harmonic transition-state theory on rev-vdW-DF2 run on reaction MoCpN* → Mo(Cp)* + N* on Mo(111) (remark: this method missed its lab check on barriers) finished: log10 of the forward rate constant in s⁻¹ (200 °C) = 4.1, log10 of the forward rate constant in s⁻¹ (300 °C) = 5.7, log10 of the forward rate constant in s⁻¹ (400 °C) = 6.8, log10 of the backward rate constant in s⁻¹ (300 °C, per site at unit coverages) = 2.1
rev-vdW-DF2 run on tantalum incorporated at one Si lattice site 4.2 Å beneath the TaSi2(10-12) surface (Si-terminated) (remark: this method missed its lab check on pure metals) finished: substitution energy (Ta taken from solid Ta, Si returned to solid Si) = 1.81 eV
HSE06 on r2SCAN geometries run on amorphous InGaZnO4, O atom (bonded to 1 Ga and 2 Zn; 3.90 Å from the defect) at an O vacancy holding one H (charge -1; as H on metal; the missing O was bonded to 3 In and 1 Zn; nearest metals Zn at 1.6 Å, In at 1.9 Å, In at 2.4 Å, In at 2.4 Å and Ga at 3.5 Å) (remark: such values missed their lab check; a learned potential made the glass; metals trap two of the electrons, and in HSE06 such forms are almost never as stable as charge +1) finished: quadrupole coupling C_Q of ¹⁷O = 5.98 MHz
r2SCAN+rVV10 run on hydroxylated monoclinic HfO2(-111) with terminal and bridging OH coverages of 2.3 and 2.3 per nm², in which 3.1 OH per nm² have been replaced by Cl, reaction OH(surface) + HCl(g) → Cl(surface) + H2O(g), 1.31 nm² cell (remark: not checked against measurements) finished: mean reaction energy (from zero up to this coverage) = -0.42 eV, mean reaction energy (from 1.5 per nm² up to this coverage) = -0.28 eV
r2SCAN+rVV10 run on GaN(0001) with adsorbed H, neutral In atom on Ga's site, H on three top atoms in four, 1.05 nm² cell (remark: this method missed its lab check) finished: segregation energy from the fifth atomic layer to the top atomic layer (a covered site) (negative if favourable) = -0.43 eV, segregation energy from the fifth atomic layer to the top atomic layer (a threefold site) (negative if favourable) = -0.20 eV, segregation energy from the fifth atomic layer to the third atomic layer (negative if favourable) = 0.01 eV
HSE06-D3(BJ)//r2SCAN+rVV10 run on SiOCH, modeled as methylated amorphous SiO2 with 2.8 Si-CH3 and 1.4 OH per nm², reaction AsH3 → AsH2* + H* (with the H going to the surface's O, opening one of the surface's Si-O bonds), 1.45 nm² cell (remark: r2SCAN+rVV10 missed its lab check on barriers; a lower path may exist; one patch of a glass that a learned potential made; the slab may have a lower form) finished: activation barrier (from the adsorbed state) = 2.64 eV, transition-state energy (relative to the separated reactants) = 2.14 eV
HISS run on defect complex of Sn_In and H near the interface of amorphous HfO2 on amorphous In2O3, 6.6 Å into the amorphous In2O3 from interface 1 (remark: one site in one model; shallow levels aren't counted) finished: stable charge across the gap of amorphous In2O3 = 2 e
r2SCAN+rVV10 run on single H atom on free-standing single-layer 1H-WS2 with a monovacancy in the upper S plane, where it lands from above finished: height above the sheet's mid-plane = 0.99 Å, Bader charge of H = -0.41 e, magnetic moment in the PAW sphere of H = 0.00 μB, shortest distance from the guest H to the sheet's W = 1.93 Å, largest displacement of an atom of the sheet = 0.12 Å, net spin moment = 1 μB
RPBE at r2SCAN's lattice run on diamond cubic Si (Fd-3m), S on Si's site next to interstitial N, charge +1, Cs symmetry, local vibrational mode: the highest of 3 finished: harmonic wavenumber (64-site cell, one k-point) = 1023 cm-1
RPBE on r2SCAN+rVV10 geometries run on single Ag atom on suspended monolayer h-BN with a B monovacancy, 6% biaxial tension applied (remark: not checked against measurements; leaving the opening costs more) finished: barrier to pass through the sheet from where it lands = 0.85 eV
PBE0-D3(BJ) on r2SCAN+rVV10 geometries run on a-HfSiO4, reaction Hf-O + HCl → Hf-Cl + H-O of one molecule with one Hf-O bond, at one 2.11 Å bond picked as typical, with the attacked Hf bonded to 6 O, and the leaving O to 1 Si and 2 Hf at angles of 92° and 135° to the bond (remark: not checked against measurements; a learned potential made the glass; the search is unsure in glasses with a metal) finished: energy of the molecule beside the bond before it reacts (relative to the free gas and the empty glass) = 0.98 eV
DFT-r2SCAN run on non-crystalline Ga-Zn oxide of metal composition Ga:Zn = 1:2, Zn atom (neighbours O at 1.91, 1.98 and 2.11 Å; nearest metal Ga at 3.05 Å; 2.01 Å from the defect) at an O vacancy (charge +1; the missing O was bonded to 1 Ga and 2 Zn; nearest metals Ga at 1.7 Å, Zn at 2.0 Å, Zn at 2.3 Å, Ga at 3.2 Å and Ga at 3.5 Å) (remark: a learned potential made the glass; this form is never the stable one in HSE06) finished: net s spin on the atom (in its PAW sphere) = 0.027 electrons, net p spin on the atom (in its PAW sphere) = 0.027 electrons, net d spin on the atom (in its PAW sphere) = 0.009 electrons
transition-state theory on rev-vdW-DF2//r2SCAN+rVV10 run on clean copper (110) surface, reaction aniline → C6H6N* + H* (by C-H scission), 1.08 nm² cell, gas at 10 Pa (remark: this method missed its lab check on sticking probabilities; assumes that the H is carried off; with estimated vibrations) finished: log10 of the net rate per site in s⁻¹, ignoring competing reactions (150 °C) = -1.1, log10 of the net rate per site in s⁻¹, ignoring competing reactions (250 °C) = -0.8, log10 of the net rate per site in s⁻¹, ignoring competing reactions (350 °C) = -0.8, log10 of the net rate per site in s⁻¹, ignoring competing reactions (450 °C) = -0.8
r2SCAN+rVV10 on rescaled rev-vdW-DF2 geometries run on interstitial H atom beneath the RuAl(100) surface with Al termination, 1.4 H atoms/nm², most stable site 2.15 to 4.3 Å deep (remark: the same calculation in rev-vdW-DF2 missed its lab check on pure metals) finished: absorption energy (H taken from gaseous ½ H2, negative if exothermic) = 0.35 eV, energy relative to H on the surface = 0.57 eV
ωB97X-D3(BJ) run on exit-channel complex of the gas-phase CH3CH2SH + Si(OCH3)(OSiH3)3 → CH3OH + Si(OSiH3)3(SCH2CH3) reaction, singlet; second reactant: a molecular model of a methoxy group; surface modeled: silica finished: entropy at 298 K and 1 bar relative to the separated reactants = -205.1 J/(mol K), total Hirshfeld charge on the first reactant's atoms = 0.14 e
RPBE on rescaled r2SCAN geometries run on excess fluorine atom in a-Ti37Al27C36, in one cell, at the highest saddle of the easiest endless path, with nearby atoms Al 1.78, Ti 2.06, Al 2.21 Å away, without zero-point energy (remark: not checked against measurements; the glass itself settled at a site, which makes this unsure; a site's energy may be too low, if the glass itself settled; a most stable site has a host atom moved to another place, and a lower one may have been missed; for H in metallic glasses such barriers are mostly above the measured ones; a learned potential made the glass) finished: activation energy of diffusion = 0.91 eV
DFT (LDA) run on a stack of MoS2, WS2 and MoS2 (bottom to top) in AbA CaC AbA stacking, sites lettered from the bottom, anions in capitals, strained to a common lattice (remark: not checked against measurements) finished: lattice constant = 3.124 Å, electrostatic potential step (vacuum above minus below) = 0.0 mV, out-of-plane 2D polarization (positive upward) = 0.000 pC/m
harmonic transition-state theory on rev-vdW-DF2 run on formation of cyclo[CH2CH2CH2CH2CH2CH2CHCH]* and H* from cyclo[CH2CH2CH2CH2CH2CH2CH2CH]* on the Rh(211) facet (remark: this method missed its lab check on barriers) finished: log10 of the forward rate constant in s⁻¹ (200 °C) = 13.0, log10 of the forward rate constant in s⁻¹ (300 °C) = 13.1, log10 of the forward rate constant in s⁻¹ (400 °C) = 13.1, log10 of the backward rate constant in s⁻¹ (300 °C, per site at unit coverages) = 6.6
DFT-PBEsol run on rutile TiO2 with 2 Sc for Ti and 2 interstitial H in 8 formula units, lowest arrangement found, stress-free, space group P1, the ideal rutile cell's axes a ≤ b (remark: not checked against measurements) finished: lattice constant a = 4.566 Å, lattice constant b = 4.770 Å, lattice constant c = 3.013 Å, volume per formula unit = 32.81 Å³, largest deviation of a cell angle from 90° = 0.4 degrees
HSE06 on r2SCAN geometries run on amorphous Ga2O3, O atom (bonded to 2 Ga at 1.80 to 1.81 Å), defect-free, quenched sample 2 (remark: such values missed their lab check; a learned potential made the glass) finished: quadrupole coupling C_Q of ¹⁷O = -6.94 MHz
r2SCAN+rVV10 run on pseudomorphic Cu/Pt(111), 3 monolayers (remark: the slab's magnetism may be an artefact) finished: work function = 4.48 eV, shortest distance from the first layer to substrate Pt = 2.61 Å, Bader charge per atom of the first layer = 0.19 e, magnitude of the top layer's Hirshfeld spin moment per atom = 0.00 μB, top layer's d-band centre relative to the Fermi level = -2.33 eV
DFT-r2SCAN run on GaAs (F-43m) with Se on 3.12% of the As sites (6.9×10²⁰ cm⁻³), periodic array of neutral dopants, at the undoped r2SCAN lattice, no spin-orbit coupling (remark: the same calculation in HSE06 missed its lab check; the sampled k-points may miss some valleys) finished: Fermi level above the valence band edge = 1.651 eV, rise of the absorption edge = 0.776 eV, optical effective mass of the electrons = 0.204 m_e, unscreened plasma energy = 2.15 eV
B3LYP-D4/C-PCM run on first intermediate in the aqueous cleavage of the Si-N bond of Si(NH2)2F-NHSiH3 (a cluster model of silicon nitride) by water, no further explicit waters, etchant at 1 mol/L, associative path; at this point: adduct finished: Si-N distance (bond to the leaving group) = 1.741 Å, Si-O distance (new bond) = 1.689 Å, angle between the new bond and the bond to the leaving group = 117 degrees
harmonic transition-state theory on RPBE//rev-vdW-DF2 run on CH2NH2* → CH2* + NH2* on N/Ti-terminated TiN(100) finished: log10 of the forward rate constant in s⁻¹ (200 °C) = 0.0, log10 of the forward rate constant in s⁻¹ (300 °C) = 2.4, log10 of the forward rate constant in s⁻¹ (400 °C) = 4.2, log10 of the backward rate constant in s⁻¹ (300 °C, per site at unit coverages) = 7.5